Computed values

According to HISS, Al on Ga's site with added H near the interface of amorphous SiO2 on amorphous InGaZnO4 (0.3 Å into the amorphous InGaZnO4 from interface 1) (remark: one site in one model; not checked against measurements) has an energy of reaction for passivation, atoms referenced to H2 molecules, Fermi energy at midgap of a-InGaZnO4 (negative = exothermic) of -2.26 eV.